| formula | symmetry | functional | unscreened plasma frequency [eV] | RMS Fermi velocity [×10⁵ m/s] | interconnect figure of merit ρλ [×10⁻¹⁶ Ω m²] | ħω_p,min [eV] | highest plasma frequency ωp in any direction [eV] | product of resistivity and electron mean free path along the most favourable axis [×10⁻¹⁶ Ω m²] |
|---|---|---|---|---|---|---|---|---|
| Ba2Pt6BAs | R-3m | r2SCAN | 1.98 | 2.54 | 37.0 | 1.44 | 2.21 | 31.4 |
| Zr3NiRh2Ga3 | P-62m | r2SCAN | 3.26 | 3.72 | 18.8 | 1.72 | 5.10 | 8.13 |